DFT results

compound & symmetry & system & theory & remark & result \\
\hline
Al$_5$Co$_2$Ta & I4/mmm, no. 139 & at 6 GPa & HISS+SOC & - & volume 12.8 Å³ per atom \\
S$_3$Sc$_2$Se$_3$Zr$_2$ & Pm, no. 6 & - & LDA & doubtful: it includes the strain energy of another functional's geometry & energy of formation -1.69 eV per atom \\
MoReIrGe & F-43m & - & r2SCAN & - & density of states within about 0.2 eV of the Fermi level 1.006 states/eV per atom; mean Fermi velocity 2.898 10⁵ m/s \\
As$_2$Nb & C2/m, no. 12 & (001) in-plane biaxial strain of +2.4% & r2SCAN & - & longest distance from Nb to its first shell of neighbours 3.497 Å; strain normal to the (001) plane -1.447 % \\